The reaction [CHO2]* + Ru(tmm)(CO)3 → [CHO2]Ru(tmm)(CO)2* + CO (Ru(tmm)(CO)3 = tricarbonyl(trimethylenemethane)ruthenium) at a full inhibitor layer of HCOOH (bound by HCOOH → CHO2* + ½ H2; 7.6 per nm²), less one molecule per cell, on pristine Ru(0001) (supercell area 1.57 nm², p_gas = 10 Pa) was studied in transition-state theory on r²SCAN+rVV10 (remark: not checked against measurements; from a constrained structure, not a true saddle; with estimated vibrations), where its log10 of the pre-exponential factor for the reaction from the adsorbed state in s⁻¹ at 250 °C equals 13.1 and its base-10 logarithm of the unimolecular rate constant from the adsorbed state in s⁻¹ at 250 °C equals -13.6.
Within transition-state theory on r²SCAN+rVV10, the reaction [C2H5O]* + Ru(EtCp)2 → EtCp* + [C2H5O]Ru(EtCp) (Ru(EtCp)2 = bis(ethylcyclopentadienyl)ruthenium) at a full inhibitor layer of ethanol (bound by EtOH → C2H5O* + ½ H2; 6.7 per nm²), less one molecule per cell, on bare W(110) (1.48 nm² cell, gas at 10 Pa) (remark: not checked against measurements; an inhibitor lifts off the surface, over an unknown barrier; from a constrained structure, not a true saddle; includes a rearrangement of the surface; the reference layer relaxed to a lower form; the top may be a constrained point on the way into the layer; with estimated vibrations) is found to have a log10 of the pre-exponential factor for the reaction from the adsorbed state in s⁻¹ at 250 °C of 12.6 and a base-10 logarithm of the unimolecular rate constant from the adsorbed state in s⁻¹ at 250 °C of -15.2.
Within transition-state theory on r²SCAN+rVV10, the reaction [C6H4N3]* + MoCl5 → Cl* + [C6H4N3]MoCl4 at a full inhibitor layer of benzotriazole (bound by benzotriazole + NH2* → C6H4N3* + NH3; 3.4 per nm²), less one molecule per cell, on non-crystalline Si₃N₄ with 4.3 surface NH₂ and 4.3 surface NH per square nanometer (supercell area 1.16 nm², p_gas = 10 Pa) (remark: not checked against measurements; its edge-sharing tetrahedra may be unusually reactive; one patch of a glass that a learned potential made; the slab has a lower form; with estimated vibrations) is found to have a log10 of the pre-exponential factor for the reaction from the adsorbed state in s⁻¹ at 400 °C of 13.2 and a base-10 logarithm of the unimolecular rate constant from the adsorbed state in s⁻¹ at 400 °C of 4.6.
Within transition-state theory on r²SCAN+rVV10, the reaction [C4H7O2]* + HfCp(NMe2)3 → NMe2* + [C4H7O2]Hf(C5H5)(NMe2)2 (HfCp(NMe2)3 = (cyclopentadienyl)tris(dimethylamido)hafnium) at a full inhibitor layer of butanoic acid (bound by nPrCOOH + OH* → C4H7O2* + H2O; 3.4 per nm²) on a-SiO₂ with an OH site density of 4.1 sites/nm² (supercell area 1.45 nm², p_gas = 10 Pa) (remark: not checked against measurements; from a constrained structure, not a true saddle; one patch of a glass that a learned potential made; the slab has a lower form; with estimated vibrations) is found to have a log10 of the pre-exponential factor for the reaction from the adsorbed state in s⁻¹ at 250 °C of 10.2 and a base-10 logarithm of the unimolecular rate constant from the adsorbed state in s⁻¹ at 250 °C of -10.9.
The reaction O-H* + Ru(tmm)(CO)3 → O-Ru(CO)3(tmm·H)* (Ru(tmm)(CO)3 = tricarbonyl(trimethylenemethane)ruthenium) at a full inhibitor layer of acetylacetone (enol) (bound by Hacac + OH* → C5H7O2* + H2O; 3.3 per nm²), less one molecule per cell, on a-HfO₂ with an OH site density of 6.7 sites/nm² (supercell area 1.19 nm², p_gas = 10 Pa) was studied in transition-state theory on r²SCAN+rVV10 (remark: not checked against measurements; a higher saddle may lie on the way; an unconfirmed saddle; one patch of a glass that a learned potential made; with estimated vibrations), where its log10 of the pre-exponential factor for the reaction from the adsorbed state in s⁻¹ at 250 °C equals 11.9 and its base-10 logarithm of the unimolecular rate constant from the adsorbed state in s⁻¹ at 250 °C equals -4.8.
Within transition-state theory on r²SCAN+rVV10, the reaction [C4H9S]* + Mo(NMe2)4 → NMe2* + [C4H9S]Mo(NMe2)3 (Mo(NMe2)4 = tetrakis(dimethylamido)molybdenum) at a full inhibitor layer of butanethiol (bound by BuSH → C4H9S* + ½ H2; 5.9 per nm²) on pristine Mo(110) (supercell area 1.54 nm², p_gas = 10 Pa) (remark: not checked against measurements; an inhibitor lifts off the surface, over an unknown barrier; from a constrained structure, not a true saddle; with estimated vibrations) is found to have a log10 of the pre-exponential factor for the reaction from the adsorbed state in s⁻¹ at 250 °C of 9.4 and a base-10 logarithm of the unimolecular rate constant from the adsorbed state in s⁻¹ at 250 °C of -57.3.
Within transition-state theory on r²SCAN+rVV10, the reaction [C5H9O2]* + Ru(EtCp)2 → EtCp* + [C5H9O2]Ru(EtCp)* (Ru(EtCp)2 = bis(ethylcyclopentadienyl)ruthenium) at a full inhibitor layer of pivalic acid (bound by tBuCOOH → C5H9O2* + ½ H2; 3.9 per nm²) on pristine TiN(100) (supercell area 1.78 nm², p_gas = 10 Pa) (remark: not checked against measurements; from a constrained structure, not a true saddle; its electronic state is in doubt; the reference layer relaxed to a lower form; with estimated vibrations) is found to have a log10 of the pre-exponential factor for the reaction from the adsorbed state in s⁻¹ at 250 °C of 13.5 and a base-10 logarithm of the unimolecular rate constant from the adsorbed state in s⁻¹ at 250 °C of -83.8.